DFT results

Crystal, Space group, System, Theory, Remark, Result
Cs1 K1 O1, C2/m, "(001) face, d_slab = 20.3 Å", PBEsol, -, surface energy per unit area 0.16 J/m2
Pb1 Pt6 Sn1, P4/mmm, -, PET-OMAD-S (machine-learned potential), -, mixing energy relative to Pt3Sn and Pt3Pb in the Pm-3m structure 0.410 meV per atom
2H-NbSe2, P63/mmc, "Ge substituting for Se, 1 in 16", HSE06+D3(BJ), "doubtful: the cells may differ in a second way, such as a distortion that only some of them made, so their differences needn't come from the stated change", density of states within about 0.4 eV of the Fermi energy 0.398 states/eV per atom
W4Mo4Cr, Fmmm, "(010) surface, 4.7 Å film", HSE06, -, vacuum work function 4.09 eV
Al4 C5 Zr2, R-3m, "Cl-on-C substitution (Cl_C) (next to 3 Al and 3 Zr), 1 in every 20 substituted", OFR2, -, density of states within about 0.4 eV of the Fermi energy 0.137 states/eV per atom
Au1 Ni1 Sb1, F-43m, "Ag-on-Au substitution (Ag_Au), 1 in every 8 substituted", rSCAN, doubtful: it includes the strain energy of another functional's geometry, substitutional energy 0.13 eV
B2 Ni1 Rh3, C2/m, "(100) face, d_slab = 5.5 Å", r²SCAN+rVV10, -, density of states within about 0.2 eV of the Fermi energy 1.145 states/eV per atom
Ru1 V2, I4/mmm, "Fe-on-Ru substitution (Fe_Ru), 1 in every 9 substituted", r²SCAN+rVV10, -, density of states within about 0.4 eV of the Fermi energy 0.777 states/eV per atom